When Ga on Au's site in AuAl2 [Fm-3m] is calculated with r²SCAN, the net Bader charge of gallium is -2.55 e, the Ga site moment, m(Ga) is 0 μB, the relaxation volume ΔV_rel is -0.1 Å³ and the shortest gallium-aluminum distance is 2.64 angstrom. We ran r²SCAN on r²SCAN+rVV10 geometries on a Ga atom (bonded to 3 C, and to As of the surface) of intact adsorbed GaMe3 on bare (110) face of GaAs (coverage 0.74 per nm²) (remark: at best metastable, as a reacted form is lower) and found that its Bader charge on Ga in the ground state is 1.21 e, its Bader charge on Ga in the core-hole state, including the charge of the hole is 1.39 e and its Bader electrons gained by the adsorbate upon core-hole creation (overestimates the charge transfer) is 0.38. When the (Ga_Al + Y_Al) complex in sapphire (alumina) (charge 0, atom: Ga with 6 O at 1.92 to 2.04 Å, part of the defect) is calculated with r²SCAN, the ground-state Bader charge of Ga is 1.98 e. When an extra Ga atom in amorphous Ga2O3 (charge +3, mean over cells) is calculated with r²SCAN (remark: a learned potential made the glass), the Bader atomic charge of Ga at the migration starting point is 1.96 e, the net magnetic moment (spin) before the hop is 0.0 μB, the nearest-neighbor distance of Ga in the initial state of migration is 1.84 angstrom and the distortion energy of the amorphous matrix in the initial state of migration is 5.05 eV. When gallium on a zirconium site at a coherent twin boundary on (111) passing through the cation plane in zirconium nitride [Fm-3m, no. 225] is calculated with r²SCAN, the Bader charge on Ga at the site closest to the fault plane is 0.57 e, the nearest-neighbour distance of Ga at the site closest to the fault plane is 2.457 angstrom, the Bader charge of Ga far from the fault is 1.58 e, the shortest interatomic distance to Ga at a site far from the fault is 2.201 angstrom and the defect relaxation volume away from the fault, in the bulk-like region is -3.2 Å³. When amorphous W39Si23N38 with one added Ga atom (relaxed from the largest voids, mean over sites) is calculated with r²SCAN (remark: a learned potential made the glass), the Bader charge of Ga at the saddle point of the lowest-barrier hop is 0.67 e, the Bader atomic volume of Ga at the saddle point of the lowest-barrier jump is 13.7 Å³, the magnetic moment of Ga at the saddle point of the jump with the lowest migration barrier is 0 μB and the nearest-neighbour distance of Ga at the saddle point of the lowest-barrier hop is 1.96 angstrom. We ran r²SCAN on the (Ga_Si + S_C) complex in 4H-silicon carbide [P63mc, no. 186] (4H polytype, charge +1, on the Si site with 4 C at 1.89 to 1.90 Å and the C site with 4 Si at 1.89 Å, atom: Ga with 3 C at 1.94 to 1.95 Å and 1 S at 2.27 Å, part of the defect) and found that its ground-state Bader charge of Ga is 1.24 e. When the (Va_Ga + Va_Sb) complex in gallium antimonide (charge -2) is calculated with r²SCAN, the mean Bader charge on 2 Ga atoms at 2.9 Å from the defect centre is 0.23 e, the mean Bader charge on 3 Sb atoms at 3.0 Å from the defect centre is -0.21 e, the Bader charge on a single Ga atom at 3.8 Å from the defect centre is 0.31 e, the mean Bader charge on 2 Sb atoms at 4.2 Å from the defect centre is -0.31 e, the mean Bader charge on 4 Ga atoms at 4.4 Å from the defect centre is 0.28 e and the mean Bader charge on 2 Ga atoms at 4.5 Å from the defect centre is 0.28 e. When Ga migration by the vacancy mechanism in Nb4N3 [I4/mmm] (on Nb's site, paired with a vacancy of Nb) is calculated with r²SCAN, the Q_Bader(Ga), lowest-energy state is 0.72 e, the μ(Ga) in the lowest-energy state is 0 μB, the relaxation volume in the lowest-energy state is -4.1 Å³, the d_min(Ga-N) in the lowest-energy configuration is 2.23 angstrom and the d_min(Ga-Nb) in the lowest-energy configuration is 2.75 angstrom. We ran r²SCAN on interstitial Ga diffusion in TiTaN2 [I41/amd, no. 141] (an ordered alloy) and found that its Bader charge on Ga at the saddle point is 1.01 e, its magnetic moment of Ga at the transition state is 0 μB, its relaxation volume at the saddle point is 23.6 Å³, its d_min(Ga-N) at the TS is 1.84 angstrom and its d_min(Ga-Ti) at the TS is 2.21 angstrom. We ran r²SCAN on r²SCAN+rVV10 geometries on a Ga atom (in C2H6Ga; bonded to 2 C, and to Si of the surface) of the adsorbed product of the step Si-H* + GaMe3 → Si-GaMe2* + CH4 on Si0.5Ge0.5(100)(2×1) surface with one hydrogen atom bonded to each end of every dimer (coverage 0.82 per nm²) (remark: one random arrangement of the alloy; the product may have lower forms) and found that its Bader charge on Ga in the ground state is 0.96 e, its Bader charge on Ga in the core-hole state, including the charge of the hole is 0.86 e and its Bader electrons gained by the adsorbate upon core-hole creation (overestimates the charge transfer) is 0.75. We ran r²SCAN on the (Hf_Ga + O_i) complex in monoclinic gallium oxide (charge +1, on the Ga site with 6 O at 1.94 to 2.07 Å and the O site with 3 Ga at 1.84 to 1.94 Å, atom: Ga with 5 O at 1.82 to 2.05 Å, 2.1 Å from the defect) and found that its ground-state Bader charge of Ga is 1.96 e and its change in Ga Bader charge relative to the perfect crystal is 0.05 e.